fergusonite LaNbO₄, substitutional Y impurity at the La site, 1 in 4 by DFT-r2SCAN => substitution energy E_sub -0.01 eV